Simulation summary

DFT (PBEsol) run on Ir at the Σ3 (112)[1-10] symmetric tilt grain boundary in bcc Mo, one solute atom per 0.73 nm² (remark: the same calculation in r2SCAN missed its lab check) finished: segregation energy at the preferred site with respect to the substitutional position in bulk Mo (negative = exothermic) = -0.56 eV